When the (1 0 0) surface plane of dicesium trisulfide (space group Cmc21) (film thickness 3.9 Å) is calculated with PBE, the mean distance to the closest neighbouring atom is 2.562 Å, the film thickness (nucleus to nucleus) is 3.388 Å and the minimum nearest-neighbour distance is 2.086 Å.
When the (10-10) surface of wurtzite MgO (space group P63mc) (14.3 Å film) is calculated with PBEsol, the mean distance to the closest neighbouring atom is 1.942 Å, the film thickness (nucleus to nucleus) is 12.26 Å and the minimum nearest-neighbour distance is 1.887 Å.